| Compound | Symmetry | Case | Theory | Remark | Result |
|---|---|---|---|---|---|
| CaRh2Ge2 | I4/mmm | - | PBEsol+DMFT | - | largest persistent d-electron local moment in the paramagnet 0.000 μ_B; largest instantaneous d-electron local moment 1.160 μ_B; effective mass enhancement 1.054 |
| CaNi4S8 | R-3m | - | PBEsol+DMFT | - | largest persistent d-electron local moment in the paramagnet 0.513 μ_B; largest instantaneous d-electron local moment 1.142 μ_B; effective mass enhancement 1.352 |
| A15 Nb3Pt | - | - | PBEsol+DMFT | - | largest persistent d-electron local moment in the paramagnet 0.149 μ_B; largest instantaneous d-electron local moment 1.737 μ_B; effective mass enhancement 1.126 |
| Ba2CoAgC | P4/mmm | pressure: 1.5 GPa | PBEsol+DMFT | - | largest persistent d-electron local moment in the paramagnet 0.646 μ_B; largest instantaneous d-electron local moment 1.479 μ_B; effective mass enhancement 1.678 |
| WTiS3Te | P3m1 | - | PBEsol+DMFT | - | largest persistent d-electron local moment in the paramagnet 0.133 μ_B; largest instantaneous d-electron local moment 1.462 μ_B; effective mass enhancement 1.109 |
| TiAl3-type VPd3 | - | +2% biaxial (001) strain at constant perpendicular cell length | PBEsol+DMFT | - | largest persistent d-electron local moment in the paramagnet 1.329 μ_B; largest instantaneous d-electron local moment 2.323 μ_B; effective mass enhancement 2.041 |
| TiVN | P4/mmm | with the lattice vectors of TiTaN | PBEsol+DMFT | - | largest persistent d-electron local moment in the paramagnet 0.878 μ_B; largest instantaneous d-electron local moment 2.236 μ_B; effective mass enhancement 1.793 |
| CrB-type NbB | Cmcm | - | PBEsol+DMFT | - | largest persistent d-electron local moment in the paramagnet 0.068 μ_B; largest instantaneous d-electron local moment 1.682 μ_B; effective mass enhancement 1.067 |
| Hf2AgNi | Amm2 | - | PBEsol+DMFT | - | largest persistent d-electron local moment in the paramagnet 0.073 μ_B; largest instantaneous d-electron local moment 1.049 μ_B; effective mass enhancement 1.073 |
| NiAsSe | Pmn2_1 | - | PBEsol+DMFT | - | largest persistent d-electron local moment in the paramagnet 0.114 μ_B; largest instantaneous d-electron local moment 1.047 μ_B; effective mass enhancement 1.231 |
| NiCuSn4 | P4/mmm | - | PBEsol+DMFT | - | largest persistent d-electron local moment in the paramagnet 0.040 μ_B; largest instantaneous d-electron local moment 0.951 μ_B; effective mass enhancement 1.075 |
| Mn3Ge | I4/mmm | biaxially strained by -0.5% in the (100) plane | PBEsol+DMFT | not the ground state | largest persistent d-electron local moment in the paramagnet 1.997 μ_B; largest instantaneous d-electron local moment 2.616 μ_B |
| Fe4Ir | I4/m | +2% uniaxial strain parallel to [110] | PBEsol+DMFT | - | largest persistent d-electron local moment in the paramagnet 2.221 μ_B; largest instantaneous d-electron local moment 2.586 μ_B |
| CrIn2SbO8 | Cmmm | with the lattice vectors of MoIn2SbO8 | PBEsol+DMFT | - | largest persistent d-electron local moment in the paramagnet 1.152 μ_B; largest instantaneous d-electron local moment 1.886 μ_B; effective mass enhancement 3.490 |
| WMoC2 | Pmm2 | - | PBEsol+DMFT | - | largest persistent d-electron local moment in the paramagnet 0.000 μ_B; largest instantaneous d-electron local moment 1.701 μ_B; effective mass enhancement 1.031 |
| Mn4Al3Si | P4/mmm | biaxially strained by +0.75% in the (001) plane | PBEsol+DMFT | - | largest persistent d-electron local moment in the paramagnet 2.051 μ_B; largest instantaneous d-electron local moment 2.618 μ_B |